Relaxed structures from a DFT study of C on Si's site near the interface of Al2O3 on 4H-SiC(0001)

They can include metastable forms and reference structures, such as a clean host or a free molecule. Learned potentials proposed many of the starting structures, and made any amorphous part.

A periodic cell (Al50C76H4O81Si74, charge +1, net moment 1 μB), relaxed in r2SCAN:
285
Lattice="11.0974 0 0 -0.4268 11.0892 0 0.2194 0.2714 24.2736" pbc="T T T"
C 8.16 0.847 0.113
C 6.801 6.846 0.101
C 10.339 3.167 0.193
C 7.31 3.823 0.197
C 5.509 6.322 0.247
C 0.396 8.334 0.167
C 5.536 9.648 0.174
C 0.029 0.162 0.29
C 5.167 1.56 0.328
C 1.358 5.372 0.331
C 8.676 9.02 0.265
C 2.179 2.399 0.386
C 4.23 4.404 0.382
C 9.534 6.052 0.404
C 2.555 10.623 0.365
Si 6.466 0.309 0.804
Si 8.603 2.585 0.775
Si 1.679 7.17 0.76
Si 6.938 8.531 0.802
Si 3.851 9.32 0.847
Si 0.438 1.899 0.856
Si 5.627 3.285 0.893
Si 7.826 5.505 0.878
Si 0.838 10.002 0.922
Si 8.993 10.762 0.87
Si 3.476 1.182 1.024
Si 2.574 4.086 1.04
Si 10.753 4.825 1.035
Si 9.899 7.784 0.974
C 4.693 5.732 1.078
C 4.702 6.115 2.634
C 6.46 0.308 2.715
C 8.597 2.55 2.709
C 1.772 7.022 2.68
C 6.886 8.455 2.696
C 3.863 9.18 2.699
C 3.467 1.089 2.849
C 0.472 1.827 2.76
C 5.618 3.261 2.777
C 7.729 5.504 2.756
C 9.876 7.747 2.823
C 0.894 9.963 2.791
C 8.999 10.693 2.759
C 2.576 4.033 2.869
C 10.722 4.777 2.86
Si 5.162 7.907 3.273
Si 1.741 0.594 3.425
Si 9.857 1.327 3.392
Si 6.897 2.034 3.376
Si 8.995 4.263 3.414
Si 6.029 4.981 3.389
Si 3.017 5.764 3.399
Si 0.063 6.518 3.42
Si 8.155 7.227 3.392
Si 2.169 8.719 3.395
Si 10.281 9.474 3.425
Si 7.297 10.177 3.381
Si 4.336 10.915 3.388
Si 3.909 2.814 3.454
Si 0.885 3.526 3.469
C 5.162 7.936 5.207
C 1.75 0.577 5.305
C 9.862 1.317 5.289
C 6.882 2.035 5.276
C 3.899 2.796 5.325
C 0.897 3.522 5.335
C 9.003 4.263 5.3
C 6.023 5.005 5.28
C 3.031 5.758 5.288
C 0.062 6.495 5.302
C 8.155 7.223 5.28
C 2.18 8.702 5.282
C 10.288 9.458 5.303
C 7.299 10.17 5.272
C 4.319 10.905 5.275
Si 6.453 0.31 5.91
Si 3.465 1.058 5.92
Si 0.469 1.798 5.942
Si 8.577 2.538 5.926
Si 5.614 3.28 5.924
Si 2.61 4.026 5.937
Si 10.714 4.762 5.935
Si 7.727 5.5 5.92
Si 4.744 6.234 5.907
Si 1.759 6.981 5.936
Si 9.863 7.726 5.917
Si 6.864 8.444 5.894
Si 3.895 9.177 5.896
Si 0.902 9.935 5.926
Si 9.001 10.68 5.918
C 6.442 0.309 7.793
C 3.466 1.056 7.8
C 0.478 1.791 7.818
C 8.571 2.536 7.812
C 5.613 3.283 7.807
C 2.614 4.018 7.818
C 10.715 4.755 7.816
C 7.735 5.501 7.8
C 4.745 6.235 7.797
C 1.757 6.965 7.816
C 9.862 7.719 7.792
C 6.862 8.447 7.785
C 3.891 9.182 7.794
C 0.908 9.919 7.805
C 9.002 10.675 7.798
Si 8.138 0.805 8.438
Si 5.176 1.553 8.425
Si 2.192 2.288 8.444
Si 10.283 3.018 8.434
Si 4.327 4.509 8.439
Si 9.438 6.001 8.443
Si 6.455 6.722 8.447
Si 3.464 7.461 8.444
Si 0.471 8.192 8.443
Si 8.571 8.944 8.427
Si 5.593 9.674 8.449
Si 2.613 10.423 8.44
Si 10.721 11.146 8.432
Si 7.313 3.792 8.459
Si 1.327 5.238 8.457
C 8.118 0.795 10.337
C 5.175 1.562 10.297
C 10.271 2.999 10.312
C 4.328 4.499 10.336
C 9.454 6.01 10.315
C 6.461 6.717 10.332
C 3.453 7.454 10.341
C 0.479 8.175 10.335
C 8.568 8.949 10.306
C 2.611 10.432 10.344
C 10.726 11.129 10.313
C 2.198 2.289 10.354
C 7.322 3.808 10.377
C 1.325 5.214 10.362
C 5.582 9.667 10.357
Si 0.473 1.774 10.901
Si 8.559 2.515 10.902
Si 5.62 3.276 10.929
Si 2.624 4.013 10.948
Si 10.686 4.735 10.946
Si 4.761 6.233 10.945
Si 0.907 9.895 10.942
Si 8.997 10.665 10.903
Si 6.403 0.305 10.979
Si 3.487 1.072 10.954
Si 7.779 5.556 11.034
Si 1.748 6.931 10.958
Si 9.854 7.733 10.951
Si 6.869 8.435 10.992
Si 3.875 9.174 10.95
H 0.494 1.73 12.378
H 4.729 6.208 12.436
O 10.573 4.647 12.53
O 9.085 10.739 12.541
O 6.182 0.359 12.616
O 3.627 1.152 12.636
O 8.459 2.451 12.57
O 5.608 3.184 12.604
O 2.778 4.013 12.631
O 1.829 6.881 12.619
O 9.741 7.905 12.603
O 6.904 8.308 12.592
O 3.752 9.26 12.606
O 0.897 9.704 12.585
O 7.979 5.729 12.663
Al 8.103 7.432 13.546
Al 4.243 10.834 13.479
Al 4.016 2.881 13.567
Al 2.021 8.476 13.647
Al 6.9 2.343 13.748
Al 9.367 4.063 13.667
Al 10.159 9.438 13.666
Al 9.576 1.034 13.767
Al 2.556 5.393 13.94
O 10.335 2.599 14.191
O 10.485 11.105 14.432
O 7.963 1.017 14.604
O 7.732 3.754 14.586
O 8.689 8.917 14.604
O 2.723 10.128 14.606
O 5.13 1.92 14.656
O 3.925 4.35 14.742
O 2.883 7.053 14.722
O 0.471 8.743 14.721
O 2.053 1.644 14.91
Al 1.102 11.023 14.88
O 1.267 4.52 14.971
O 9.759 5.209 15.042
Al 0.73 2.769 15.094
O 7.636 6.819 15.241
O 5.132 10.472 15.153
Al 7.957 5.126 15.704
Al 6.683 11.171 15.772
Al 0.127 5.463 15.971
Al 3.808 9.583 16.069
Al 8.152 8.386 16.208
Al 4.729 1.301 16.264
Al 4.428 4.325 16.427
Al 2.83 7.122 16.481
Al 0.367 8.595 16.513
O 0.945 6.87 16.596
O 0.622 10.605 16.631
O 11.036 2.345 16.704
O 6.211 4.347 16.771
O 4.525 8.002 16.829
O 2.278 8.824 16.809
O 6.396 1.347 16.918
O 7.341 10.001 16.899
O 9.723 8.516 17.116
O 3.492 11.036 17.115
O 4.033 2.696 17.168
O 8.875 5.024 17.306
O 3.253 5.492 17.253
Al 0.301 0.86 17.578
O 0.342 4.697 17.643
Al 6.859 2.927 17.691
O 7.283 7.434 17.713
Al 10.057 3.54 17.773
Al 1.937 10.256 17.942
O 8.543 2.593 18.083
Al 5.628 7.802 18.194
Al 8.602 6.423 18.34
Al 1.892 5.132 18.402
O 1.884 0.911 18.49
Al 3.255 2.023 18.61
O 9.681 11.228 18.557
O 0.572 9.104 18.737
Al 7.089 10.356 18.666
Al 9.871 9.089 18.922
O 5.564 9.467 18.97
O 2.362 3.499 19.186
O 10.616 2.668 19.313
O 9.805 7.227 19.338
O 2.868 9.512 19.325
Al 9.179 1.465 19.418
O 6.125 3.449 19.354
O 7.349 0.843 19.572
O 4.547 1.087 19.605
O 1.814 6.453 19.63
O 5.275 6.524 19.554
O 8.176 9.349 19.564
O 8.078 5.506 19.755
Al 4.276 10.379 19.758
Al 6.414 5.12 19.933
Al 1.636 8.365 20.017
Al 0.997 2.92 20.181
Al 5.957 2.038 20.46
Al 9.446 6.365 20.875
O 10.142 9.681 20.969
O 1.533 1.452 21.104
Al 4.324 6.839 21.092
O 9.653 1.112 21.197
O 0.719 4.328 21.177
Al 1.644 5.964 21.448
Al 8.449 9.244 21.357
O 2.833 7.727 21.455
O 1.291 9.522 21.546
O 4.319 10.08 21.529
Al 10.82 11.314 21.463
O 3.519 5.333 21.603
O 0.004 7.059 21.616
O 8.204 7.462 21.554
O 4.51 2.542 21.672
O 7.275 2.389 21.775
O 6.446 5.164 21.776
O 7.18 10.403 21.929
O 9.284 4.819 22.006
O 5.534 7.852 21.961
Al 3.028 1.504 22.139
Al 8.293 0.97 22.372
Al 2.828 9.329 22.396
Al 7.7 4.015 22.496
Al 6.872 6.822 22.481
Al -0.104 8.718 22.483
Al 5.719 9.599 22.503
Al 4.044 4.065 22.716
Al 10.883 4.324 22.712
O 0.282 0.258 23.15
O 9.252 9.15 23.114
O 2.74 11.06 23.129
O 2.655 2.882 23.198
O 1.254 5.389 23.199
H 5.365 1.825 23.509
H 9.774 6.372 23.589
O 3.268 8.343 24.199

A periodic cell (Al50C76H4O81Si74), relaxed in r2SCAN:
285
Lattice="11.0974 0 0 -0.4268 11.0892 0 0.2194 0.2714 24.2736" pbc="T T T"
C 8.16 0.816 0.11
C 10.35 3.145 0.192
C 7.363 3.784 0.194
C 0.389 8.321 0.162
C 5.529 9.614 0.196
C 0.021 0.156 0.297
C 5.186 1.518 0.299
C 1.328 5.357 0.257
C 8.614 8.952 0.277
C 2.192 2.433 0.38
C 9.473 6.04 0.403
C 6.429 6.644 0.436
C 2.55 10.608 0.382
C 4.173 5.467 0.696
Si 1.7 7.147 0.724
Si 6.471 0.282 0.805
Si 8.636 2.562 0.77
Si 5.649 3.281 0.751
Si 6.86 8.418 0.85
Si 0.469 1.911 0.878
Si 2.745 4.244 0.924
Si 7.77 5.471 0.937
Si 3.854 9.316 0.873
Si 0.835 9.994 0.922
Si 8.979 10.725 0.861
Si 3.481 1.202 0.994
Si 10.748 4.816 1.006
Si 9.89 7.763 0.971
C 5.133 6.26 1.212
C 1.825 7.055 2.647
C 6.487 0.349 2.716
C 8.633 2.572 2.707
C 5.624 3.35 2.692
C 4.902 6.375 2.746
C 6.944 8.523 2.747
C 3.9 9.237 2.734
C 3.494 1.132 2.829
C 0.511 1.865 2.771
C 2.659 4.08 2.799
C 10.772 4.801 2.84
C 7.798 5.511 2.809
C 9.914 7.766 2.823
C 0.922 9.988 2.793
C 9.045 10.729 2.756
Si 6.911 2.099 3.333
Si 3.142 5.828 3.3
Si 1.777 0.629 3.414
Si 9.899 1.362 3.387
Si 3.942 2.869 3.405
Si 0.969 3.575 3.425
Si 9.056 4.284 3.42
Si 6.082 5.054 3.401
Si 0.119 6.539 3.399
Si 8.197 7.258 3.411
Si 5.24 8.058 3.406
Si 2.208 8.75 3.391
Si 10.315 9.5 3.421
Si 7.348 10.235 3.387
Si 4.356 10.972 3.384
C 3.093 5.814 5.242
C 1.787 0.615 5.299
C 9.901 1.358 5.288
C 6.91 2.092 5.252
C 3.941 2.843 5.297
C 0.952 3.57 5.309
C 9.054 4.298 5.307
C 6.065 5.05 5.294
C 0.108 6.532 5.291
C 8.193 7.266 5.301
C 5.214 8.029 5.295
C 2.22 8.744 5.285
C 10.324 9.494 5.303
C 7.343 10.227 5.283
C 4.351 10.96 5.277
Si 6.486 0.366 5.898
Si 3.5 1.112 5.906
Si 0.513 1.847 5.923
Si 8.612 2.578 5.914
Si 5.645 3.328 5.913
Si 2.663 4.084 5.901
Si 10.766 4.799 5.922
Si 7.771 5.537 5.921
Si 4.786 6.291 5.906
Si 1.812 7.016 5.914
Si 9.907 7.761 5.914
Si 6.917 8.506 5.926
Si 3.927 9.242 5.923
Si 0.939 9.975 5.919
Si 9.044 10.724 5.919
C 6.475 0.356 7.788
C 3.497 1.101 7.794
C 0.513 1.834 7.808
C 8.602 2.573 7.806
C 5.643 3.323 7.803
C 2.652 4.066 7.8
C 10.754 4.793 7.81
C 7.771 5.539 7.805
C 4.78 6.281 7.802
C 1.796 7.004 7.809
C 9.901 7.755 7.794
C 6.907 8.494 7.809
C 3.919 9.236 7.816
C 0.941 9.96 7.804
C 9.04 10.715 7.803
Si 0.086 0.1 8.429
Si 8.171 0.844 8.431
Si 5.206 1.595 8.418
Si 2.225 2.336 8.427
Si 10.315 3.057 8.423
Si 4.359 4.553 8.432
Si 1.363 5.278 8.447
Si 9.475 6.036 8.44
Si 6.49 6.763 8.447
Si 3.498 7.506 8.447
Si 0.508 8.23 8.438
Si 8.613 8.983 8.433
Si 2.639 10.47 8.444
Si 7.342 3.828 8.453
Si 5.629 9.723 8.454
C 8.147 0.828 10.331
C 5.199 1.598 10.293
C 2.224 2.33 10.34
C 10.297 3.032 10.305
C 4.353 4.538 10.335
C 9.481 6.041 10.317
C 6.489 6.752 10.332
C 3.482 7.496 10.349
C 0.505 8.211 10.334
C 8.6 8.981 10.311
C 2.632 10.47 10.348
C 10.755 11.165 10.318
C 7.345 3.837 10.376
C 1.35 5.251 10.361
C 5.617 9.713 10.364
Si 3.505 1.108 10.942
Si 0.502 1.812 10.897
Si 8.585 2.545 10.894
Si 5.64 3.311 10.926
Si 2.648 4.049 10.939
Si 10.709 4.764 10.949
Si 4.788 6.271 10.946
Si 9.024 10.696 10.899
Si 6.433 0.352 10.977
Si 7.802 5.583 11.027
Si 1.774 6.969 10.954
Si 9.879 7.761 10.952
Si 6.897 8.469 10.992
Si 3.909 9.221 10.955
Si 0.932 9.926 10.953
H 0.532 1.774 12.374
H 4.759 6.241 12.437
O 10.572 4.653 12.533
O 9.085 10.746 12.54
O 6.221 0.448 12.625
O 3.631 1.185 12.624
O 8.469 2.46 12.563
O 5.616 3.206 12.604
O 2.789 4.035 12.626
O 1.828 6.913 12.614
O 9.746 7.915 12.608
O 6.922 8.327 12.592
O 3.817 9.325 12.602
O 0.907 9.717 12.597
O 7.986 5.735 12.661
Al 4.03 2.892 13.548
Al 8.096 7.421 13.549
Al 4.263 10.885 13.487
Al 6.896 2.294 13.714
Al 9.354 4.044 13.657
Al 1.977 8.468 13.671
Al 10.127 9.43 13.679
Al 9.567 1.022 13.778
Al 2.541 5.367 13.957
O 10.33 2.585 14.182
O 10.457 11.086 14.448
O 7.959 0.995 14.617
O 5.091 1.867 14.631
O 7.71 3.725 14.579
O 8.668 8.896 14.622
O 2.696 10.087 14.604
O 2.847 7.022 14.733
O 0.434 8.73 14.734
O 3.913 4.327 14.751
O 2.022 1.595 14.941
Al 1.073 10.978 14.898
O 1.25 4.484 14.979
O 9.734 5.178 15.044
Al 0.709 2.728 15.111
O 7.614 6.792 15.235
O 5.121 10.45 15.153
Al 7.933 5.096 15.703
Al 6.668 11.155 15.789
Al 0.099 5.424 15.974
Al 3.781 9.548 16.055
Al 8.114 8.35 16.221
Al 4.693 1.269 16.252
Al 4.395 4.298 16.442
Al 2.788 7.092 16.494
Al 0.318 8.561 16.538
O 0.902 6.837 16.595
O 0.563 10.556 16.642
O 10.979 2.294 16.7
O 6.175 4.323 16.777
O 4.487 7.963 16.825
O 2.24 8.79 16.806
O 6.36 1.332 16.906
O 7.314 9.972 16.915
O 9.673 8.447 17.148
O 3.444 11.002 17.081
O 4.002 2.664 17.159
O 8.843 5.005 17.317
O 3.212 5.458 17.26
Al 0.246 0.816 17.593
O 0.305 4.645 17.634
Al 6.805 2.902 17.704
O 7.237 7.398 17.708
Al 10.01 3.499 17.77
Al 1.9 10.219 17.934
O 8.489 2.567 18.093
Al 5.583 7.751 18.199
Al 1.849 5.082 18.405
Al 8.566 6.407 18.358
O 1.849 0.87 18.464
Al 3.228 1.967 18.598
O 9.619 11.168 18.566
O 0.521 9.062 18.735
Al 7.054 10.29 18.691
Al 9.822 9.057 18.973
O 5.523 9.409 18.964
O 2.318 3.44 19.162
O 10.573 2.593 19.286
O 2.825 9.461 19.311
Al 9.118 1.419 19.42
O 6.072 3.412 19.372
O 9.713 7.22 19.416
O 4.547 1 19.51
O 7.309 0.789 19.566
O 1.718 6.427 19.593
O 5.233 6.492 19.563
O 8.112 9.277 19.617
O 8.022 5.497 19.768
Al 4.238 10.31 19.762
Al 6.37 5.091 19.97
Al 1.593 8.323 20.011
Al 0.952 2.853 20.154
Al 5.889 1.959 20.439
Al 9.324 6.333 20.947
O 1.444 1.355 21.032
O 10.088 9.646 20.979
O 0.663 4.262 21.136
Al 4.271 6.749 21.107
O 9.569 1.077 21.206
O 3.418 5.22 21.442
Al 1.571 5.915 21.402
Al 8.39 9.169 21.419
O 2.774 7.633 21.452
O 1.264 9.447 21.545
O 4.28 9.978 21.518
Al 10.717 11.289 21.486
O 4.359 2.345 21.576
O 11.013 7.018 21.627
O 7.183 2.332 21.778
O 6.416 5.128 21.787
O 8.086 7.39 21.779
O 7.113 10.341 21.942
O 9.244 4.746 21.992
O 5.422 7.74 22.079
Al 2.86 1.358 22.159
Al 8.21 0.921 22.383
Al 2.794 9.231 22.422
Al 3.885 3.869 22.489
Al 7.651 3.965 22.498
Al 10.975 8.659 22.486
Al 5.661 9.523 22.537
Al 10.854 4.263 22.693
Al 6.708 6.711 22.727
O 0.382 0.381 23.145
O 2.509 2.781 23.142
O 1.191 5.373 23.134
O 9.256 9.204 23.124
O 2.737 10.962 23.14
H 5.356 1.756 23.481
H 9.72 6.356 23.588
C 4.571 4.526 24.135
O 3.26 8.355 24.171

A periodic cell (Al50C76H4O81Si74), relaxed in r2SCAN:
285
Lattice="11.0974 0 0 -0.4268 11.0892 0 0.2194 0.2714 24.2736" pbc="T T T"
C 8.186 0.831 0.115
C 10.344 3.135 0.2
C 7.327 3.797 0.191
C 0.499 8.257 0.17
C 5.591 9.698 0.222
C 0.066 0.132 0.294
C 5.18 1.615 0.323
C 4.333 4.679 0.274
C 6.268 6.667 0.29
C 8.663 8.934 0.267
C 2.262 2.414 0.384
C 1.286 5.301 0.365
C 9.423 6.042 0.399
C 3.615 7.454 0.448
C 2.624 10.518 0.355
Si 6.492 0.334 0.812
Si 8.62 2.565 0.77
C 4.745 6.276 0.82
Si 6.848 8.432 0.811
Si 0.483 1.898 0.868
Si 5.617 3.383 0.857
Si 7.674 5.509 0.891
Si 1.768 7.048 0.871
Si 0.891 9.952 0.899
Si 8.999 10.72 0.862
Si 3.517 1.135 1.013
Si 2.665 4.155 1.004
Si 10.692 4.8 1.033
Si 9.935 7.744 0.967
Si 3.967 9.235 0.974
C 4.743 6.282 2.547
C 6.476 0.356 2.732
C 8.61 2.571 2.71
C 6.912 8.489 2.72
C 3.485 1.122 2.848
C 0.502 1.856 2.767
C 5.616 3.323 2.754
C 2.618 4.083 2.846
C 7.738 5.522 2.774
C 1.758 7.027 2.771
C 9.896 7.755 2.825
C 3.901 9.277 2.826
C 0.92 9.975 2.785
C 9.027 10.713 2.757
C 10.721 4.795 2.865
Si 6.016 5.059 3.346
Si 5.19 7.991 3.333
Si 1.764 0.613 3.419
Si 9.878 1.352 3.384
Si 6.904 2.083 3.364
Si 3.92 2.852 3.436
Si 0.914 3.565 3.449
Si 9.001 4.284 3.417
Si 3.064 5.818 3.373
Si 8.169 7.253 3.394
Si 2.195 8.748 3.423
Si 10.305 9.489 3.417
Si 7.32 10.214 3.378
Si 4.356 10.976 3.435
Si 0.069 6.528 3.451
C 1.765 0.603 5.306
C 9.876 1.348 5.287
C 6.891 2.081 5.273
C 3.908 2.829 5.316
C 0.917 3.558 5.326
C 9.011 4.292 5.306
C 6.018 5.055 5.259
C 3.062 5.796 5.281
C 0.066 6.517 5.327
C 8.169 7.256 5.288
C 5.182 7.983 5.253
C 2.192 8.735 5.31
C 10.304 9.483 5.303
C 7.314 10.209 5.278
C 4.337 10.96 5.314
Si 6.469 0.355 5.917
Si 3.476 1.098 5.928
Si 0.485 1.831 5.933
Si 8.587 2.57 5.922
Si 5.619 3.324 5.909
Si 2.628 4.065 5.926
Si 10.724 4.788 5.938
Si 7.732 5.533 5.909
Si 4.758 6.276 5.918
Si 1.775 7.01 5.936
Si 9.874 7.753 5.924
Si 6.884 8.484 5.906
Si 3.908 9.223 5.916
Si 0.914 9.965 5.932
Si 9.018 10.71 5.915
C 6.457 0.344 7.8
C 3.472 1.091 7.808
C 0.488 1.821 7.816
C 8.581 2.564 7.812
C 5.62 3.318 7.8
C 2.623 4.051 7.815
C 10.723 4.779 7.82
C 7.739 5.53 7.796
C 4.755 6.268 7.808
C 1.768 6.992 7.822
C 9.871 7.748 7.8
C 6.877 8.48 7.797
C 3.901 9.218 7.812
C 0.916 9.95 7.813
C 9.016 10.704 7.801
Si 8.151 0.834 8.438
Si 5.185 1.586 8.421
Si 2.199 2.322 8.441
Si 10.291 3.045 8.434
Si 4.335 4.541 8.438
Si 9.444 6.027 8.441
Si 6.464 6.753 8.449
Si 0.48 8.221 8.445
Si 8.583 8.974 8.433
Si 2.619 10.455 8.447
Si 10.731 11.177 8.435
Si 7.319 3.821 8.453
Si 1.334 5.267 8.457
Si 3.474 7.494 8.452
Si 5.607 9.709 8.456
C 8.128 0.82 10.335
C 5.181 1.59 10.294
C 10.277 3.022 10.314
C 4.332 4.527 10.337
C 9.457 6.033 10.316
C 6.467 6.743 10.334
C 0.483 8.202 10.338
C 8.576 8.973 10.311
C 10.733 11.155 10.322
C 2.202 2.318 10.351
C 7.325 3.83 10.374
C 1.327 5.24 10.366
C 3.46 7.483 10.351
C 5.595 9.699 10.365
C 2.615 10.458 10.351
Si 3.489 1.097 10.948
Si 0.48 1.8 10.905
Si 8.564 2.538 10.898
Si 5.622 3.302 10.928
Si 2.627 4.038 10.944
Si 4.766 6.26 10.948
Si 9.003 10.687 10.905
Si 6.413 0.339 10.977
Si 10.686 4.758 10.952
Si 7.781 5.576 11.03
Si 1.751 6.958 10.957
Si 9.857 7.754 10.953
Si 6.876 8.46 10.996
Si 3.887 9.206 10.956
Si 0.913 9.917 10.953
H 0.509 1.758 12.381
H 4.737 6.23 12.439
O 10.555 4.66 12.536
O 9.072 10.743 12.543
O 6.2 0.421 12.62
O 3.625 1.173 12.628
O 8.451 2.459 12.565
O 5.602 3.201 12.603
O 2.774 4.027 12.626
O 1.814 6.904 12.616
O 9.736 7.911 12.607
O 6.907 8.321 12.596
O 3.789 9.3 12.605
O 0.897 9.715 12.598
O 7.971 5.734 12.661
Al 4.254 10.865 13.486
Al 4.013 2.886 13.555
Al 8.09 7.423 13.551
Al 6.889 2.31 13.726
Al 9.344 4.057 13.666
Al 1.987 8.472 13.667
Al 10.136 9.43 13.682
Al 9.564 1.028 13.773
Al 2.541 5.379 13.947
O 10.322 2.595 14.177
O 10.463 11.097 14.434
O 7.957 1.003 14.61
O 5.104 1.887 14.633
O 7.709 3.735 14.581
O 8.674 8.898 14.618
O 2.709 10.113 14.6
O 3.917 4.339 14.738
O 2.857 7.037 14.717
O 0.446 8.739 14.739
O 2.027 1.626 14.904
Al 1.083 11.005 14.876
O 1.247 4.502 14.963
Al 0.707 2.748 15.096
O 9.728 5.19 15.054
O 5.139 10.449 15.143
O 7.612 6.796 15.235
Al 7.92 5.101 15.717
Al 6.682 11.154 15.785
Al 0.104 5.444 15.964
Al 3.803 9.562 16.049
Al 8.133 8.354 16.22
Al 4.721 1.301 16.255
Al 4.414 4.317 16.425
Al 2.804 7.106 16.476
O 0.924 6.849 16.59
Al 0.336 8.576 16.552
O 0.589 10.594 16.621
O 10.987 2.304 16.687
O 6.2 4.33 16.759
O 4.505 7.966 16.793
O 2.266 8.812 16.798
O 6.385 1.344 16.903
O 7.344 9.98 16.906
O 4.014 2.691 17.148
O 9.688 8.452 17.143
O 3.475 11.032 17.071
O 3.223 5.468 17.233
O 8.834 4.991 17.333
Al 0.256 0.836 17.585
O 0.309 4.65 17.609
Al 6.854 2.913 17.695
O 7.264 7.401 17.699
Al 10.032 3.497 17.775
Al 1.923 10.281 17.892
O 8.528 2.551 18.107
Al 5.605 7.756 18.162
Al 1.855 5.085 18.372
Al 8.579 6.405 18.366
O 1.86 0.915 18.451
Al 3.242 2.016 18.596
O 9.646 11.163 18.556
O 0.538 9.063 18.674
Al 7.086 10.287 18.687
O 5.529 9.432 18.893
Al 9.841 9.048 18.981
O 2.339 3.475 19.166
O 10.621 2.599 19.299
O 6.13 3.422 19.347
O 2.822 9.589 19.279
Al 9.168 1.402 19.444
O 9.767 7.193 19.396
O 4.553 1.098 19.541
O 5.233 6.458 19.475
O 7.338 0.779 19.576
O 1.703 6.39 19.567
O 8.124 9.254 19.613
Al 4.281 10.392 19.684
O 8.027 5.521 19.794
Al 6.373 5.093 19.947
Al 1.635 8.345 19.909
Al 0.999 2.858 20.183
Al 5.953 2.005 20.455
Al 9.402 6.317 20.933
O 10.118 9.59 20.944
Al 4.316 6.873 21.015
O 1.577 1.403 21.083
O 9.663 1.011 21.198
O 0.728 4.262 21.183
O 2.829 7.784 21.163
Al 1.614 5.923 21.399
Al 8.42 9.162 21.422
O 4.369 10.118 21.428
O 1.258 9.541 21.534
Al -0.228 11.206 21.479
O 4.522 2.547 21.633
O 3.489 5.376 21.554
O -0.001 6.992 21.628
O 7.287 2.327 21.764
O 6.39 5.083 21.795
O 8.223 7.366 21.791
O 5.654 7.809 21.75
O 9.289 4.737 21.992
O 7.152 10.312 21.99
Al 3.05 1.5 22.152
Al 2.888 9.349 22.236
Al 8.286 0.881 22.375
Al 7.699 3.954 22.492
Al -0.055 8.622 22.49
Al 6.763 6.745 22.595
Al 5.618 9.498 22.559
Al 4.093 4.119 22.656
Al 10.898 4.279 22.719
O 0.359 0.386 23.148
O 9.333 9.189 23.123
O 2.818 11.038 23.115
O 2.711 2.908 23.187
O 1.239 5.381 23.201
O 3.83 8.281 23.339
H 5.379 1.842 23.505
H 9.703 6.354 23.585
